We ran LDA on ordered Zn$_{0.25}$Cd$_{0.75}$Te$_{0.75}$Se$_{0.25}$ (R3m, #160) and found that its electron effective mass is 0.04 electron masses. We ran GGA-PBEsol on SiGeC$_3$ (Cm, #8) and found that its electron effective mass is 0.67 electron masses. We ran GGA-PBEsol on Rb2AgSb (Cmcm) and found that its electron effective mass is 0.44 electron masses. When CdAlInS$_4$ (I-4, #82) is calculated with mBEEF, the electron effective mass is 0.34 electron masses. When CsMgZn3P3 (Pmm2) is calculated with r²SCAN, the electron effective mass is 0.26 electron masses. We ran r2SCAN-L on Ge3Se4O2 (P1) and found that its electron effective mass is 0.40 electron masses. We ran r²SCAN on P2Te2O7 (C2/m) (remark: doubtful) and found that its electron effective mass is 0.68 electron masses. When ordered BeMgS$_{0.5}$Te$_{1.5}$ (Pmm2, #25) is calculated with HISS, the electron effective mass is 0.38 electron masses. We ran HSE on BaRaPd2O6 (P3m1) and found that its electron effective mass is 1.40 electron masses. When ordered MgGe$_2$Te$_{1.5}$Se$_{1.5}$ (Cm, #8) is calculated with TM (remark: doubtful), the electron effective mass is 0.21 electron masses. When LiCuGa$_2$Se$_2$S$_2$ (C2, #5) is calculated with LDA, the electron effective mass is 0.15 electron masses. We ran GGA-PBEsol on Cs2ZrBr5I (I4mm) (remark: doubtful) and found that its electron effective mass is 1.35 electron masses. When Cs$_4$H$_3$F (I4/mmm, #139) is calculated with HSE, the electron effective mass is 0.54 electron masses. When ordered Cs$_{0.5}$Rb$_{0.5}$HBr$_2$ (I422, #97) is calculated with r²SCAN, the electron effective mass is 0.37 electron masses. We ran r²SCAN on ordered Cd$_{0.5}$Hg$_{0.25}$Zn$_{0.25}$Se (Cm, #8) and found that its electron effective mass is 0.07 electron masses. When In2SeS (P2/m) is calculated with revTPSS, the electron effective mass is 0.35 electron masses. We ran r²SCAN on Mg$_2$Zn$_4$SSe$_2$Te$_3$ (Pm, #6) and found that its electron effective mass is 0.17 electron masses. When Y2VPO8 (I-4m2) is calculated with HLE16, the electron effective mass is 2.60 electron masses. We ran r²SCAN on Cu$_3$NbSe$_3$Te (R3m, #160) and found that its electron effective mass is 1.03 electron masses. We ran LDA on CsTlPb$_2$Cl$_6$ (R3, #146) (remark: doubtful: it relaxed to a cell whose proportions differ from the given one's by over 8%) and found that its electron effective mass is 1.10 electron masses. We ran r²SCAN on KLiWO$_4$ (lithium potassium tungstate) (I-4, #82) (remark: doubtful: two programs disagree under PBEsol) and found that its electron effective mass is 2.23 electron masses. When Ca$_2$Al$_2$Se$_5$ (Ima2, #46) is calculated with MS-B86bl, the electron effective mass is 0.40 electron masses. We ran mTASK on LaWN$_3$ (lanthanum tungsten nitride) (Pmc2$_1$, #26) and found that its electron effective mass is 0.34 electron masses. We ran vdW-DF-C09 on CaPb$_2$Br$_6$ (C2/m, #12) and found that its electron effective mass is 0.50 electron masses.